{"compound": "dissociative electron attachment to gas-phase TaCl2Br3 yielding TaCl2Br2⁻ + Br", "method": "B2GP-PLYP-D3(BJ)//ωB97X-D3(BJ)", "remark": "not checked against measurements", "thermochemical threshold energy at 0 K [eV]": 1.20}
{"compound": "V_O in an W(110)/a-SiO2/W(110) stack with 1.8 extra O atoms per nm²", "system": "at interface 2, 1.7 Å away from the last atomic plane of the electrode, bonded to 1×Si and 2×W, 8.8×10¹³ cm⁻²", "method": "r2SCAN", "remark": "one site in one model", "number of Bader electrons that the electrode gains from the defect": 0.50, "shortest distance across the vacancy, Si-W [Å]": 2.61}
{"compound": "wurtzite AlN(0001) film sandwiched between N-terminated VN(111) electrodes under short-circuit conditions", "system": "abrupt monodomain MFM stack, film of 8 cation layers, rs-VN strained to its lattice, layers numbered from tail to head of P", "method": "r2SCAN+rVV10", "remark": "not checked against measurements; the electrode is strained by up to 5.6%; an electrode reconstructed", "out-of-plane polar cation-anion offset in cation plane 1 [Å]": 0.57, "out-of-plane polar cation-anion offset in cation plane 2 [Å]": 0.60, "out-of-plane polar cation-anion offset in cation plane 3 [Å]": 0.59, "out-of-plane polar cation-anion offset in cation plane 4 [Å]": 0.59, "out-of-plane polar cation-anion offset in cation plane 5 [Å]": 0.59, "out-of-plane polar cation-anion offset in cation plane 6 [Å]": 0.60}
{"compound": "α-cristobalite SiO2(101) with 4.9 single silanols per nm²", "system": "reaction O-H* + SiMe3(NC4H8) → O-SiMe3* + pyrrolidine (first ligand exchange), 1.63 nm² cell", "method": "r2SCAN+rVV10", "length of the new Si-O bond in the product [Å]": 1.66}
{"compound": "MgO", "system": "B atom occupying a Mg lattice site, lowest-energy configuration for each charge state", "method": "HSE06", "remark": "the supercell may bias an open shell's anisotropy; not checked against measurements", "lowest principal value of the elastic dipole (positive if it expands the crystal) (charge 0) [eV]": -0.3, "middle principal value of the elastic dipole (positive if it expands the crystal) (charge 0) [eV]": -0.3, "highest principal value of the elastic dipole (positive if it expands the crystal) (charge 0) [eV]": 8.7}
{"compound": "amorphous HfO2 on amorphous SiO2", "system": "O atom (bonded to 3 Hf at 2.04 to 2.16 Å; 1.8 Å from the defect's centre; 3.4 Å into the amorphous HfO2 from the interface) at an O vacancy (charge +2; 2.7 Å into the amorphous HfO2 from the interface) in a stack", "method": "r2SCAN ΔSCF on HSE06 geometries", "remark": "atoms' shifts narrowly missed their lab check; one small model of the interface; includes a wider rearrangement of the stack", "core-level O 1s binding-energy shift (relative to the same atom without the defect) [eV]": 0.83}
{"compound": "ZrCl4 adsorbed on TiN(111) with O occupying all sites of the next N layer", "system": "1.08 intact molecules per nm²", "method": "vdW-DF2", "remark": "not checked against measurements; an idealized termination; at best metastable, as a reacted form is lower in r2SCAN+rVV10", "adsorption energy (negative if bound) [eV]": -0.45}
{"compound": "Cu(hfac)2 adsorbed on Al-terminated θ-CuAl2(001) precovered with 3.8 C2H5 per nm²", "system": "1.83 nm² cell, hfac: hexafluoroacetylacetonate", "method": "optB88-vdW//rev-vdW-DF2", "remark": "the same calculation in rev-vdW-DF2 missed its lab check on clean surfaces; the surface itself rearranges", "adsorption energy (negative if bound) [eV]": -4.95}